Simulation summary

[DFT-r2SCAN] cubic ReO3: average Bader volume of Re = 9.2 Å³, average Bader volume of O = 13.8 Å³
[DFT-r2SCAN] RhPt7 [No. 225]: saturation magnetic polarisation J_s = 0.31 T, spin polarisation P(E_F) = -12 %
[DFT-r2SCAN] Mg5Pt6Zn [No. 65]: real part ε_1 of the complex permittivity for 633 nm light = -9.2, imaginary part of the dielectric function at 633 nm = 17
[DFT-r2SCAN] CoRh12Ir3 [No. 123]: Co–Rh nearest-neighbor distance = 2.66 angstrom, nearest-neighbour Rh–Rh distance = 2.66 angstrom, Rh–Ir nearest-neighbor distance = 2.68 angstrom